formula & space group & system & theory & remark & result \\
\hline
IGZO & P2/m & Zn vacancy, Ga and Zn ordered in rows, charge -1, spin 1/2, about Cs symmetry, nucleus: In with 6 O at 2.13 to 2.21 Å, 2.2 Å from the atom with the most spin & HSE & this charge is never the stable one & NQCC of ¹¹⁵In 147 MHz; EFG asymmetry (V$_{xx}$ − V$_{yy}$)/V$_{zz}$ 0.31; ∫(ρ↑ − ρ↓) dV over the atom's Voronoi cell -0.006 electrons; net s-electron spin within the atom's projector augmented-wave sphere -0.005 electrons; N$_p$↑ − N$_p$↓ in the atom's PAW sphere -0.006 electrons; d-orbital spin population in the atom's PAW sphere 0.002 electrons \\
cubic indium oxide & - & In vacancy, charge +1, spin 1, on the In site with 6 O at a mean 2.19 Å, about C1 symmetry, nucleus: In with 6 O at 2.11 to 2.23 Å, 2.18 Å from the atom with the most spin & PBEsol on HSE06 geometries & a lower, rearranged state exists; the state is in doubt & NQCC of ¹¹⁵In 160 MHz; ∫(ρ↑ − ρ↓) dV over the atom's Voronoi cell -0.006 electrons \\